crystal	symmetry	case	theory	mean transverse strain [%]
Y3PdIn5	P-62m	+1.5% uniaxial strain along [1-100]	DFT-r2SCAN	-0.405
Pd2Si	P-62m	-0.75% uniaxial strain along [11-20]	DFT-r2SCAN	0.341